r2SCAN+rVV10 predicts that Rb2Zn2SbAs (space group P-6m2, #187) has a Sb 5p electron count per atom (filled states) of 4.7, an occupied Sb 5p band center relative to the Fermi level of -2.13 eV, an As 4s electron count per atom (filled states) of 1.8, an occupied As 4s band center relative to the Fermi level of -10.59 eV, an As 4p electron count per atom (filled states) of 4.6 and an occupied As 4p band center relative to the Fermi level of -2.26 eV.